Simulation summary

We ran r2SCAN+rVV10 on antipolar orthorhombic (Pbca) HfO2 with Se on 3.12% of the anion sites (stress-free, Hf32O62Se2 cell) and found that its Hf effective coordination number is 6.6, its mean Hf bond length is 2.141 Å, its O effective coordination number is 3.4, its mean O bond length is 2.138 Å, its Se effective coordination number is 3.8 and its mean Se bond length is 2.571 Å.